{"formula": "TcCrBiSrO6", "sg": "R3", "xc": "r2SCAN meta-GGA", "site magnetic moment (max.) [Bohr magnetons]": 2.30, "magnetisation μ0M [T]": 0.00, "energy of the lowest non-ferromagnetic order relative to the ferromagnetic state [meV per magnetic atom]": -108}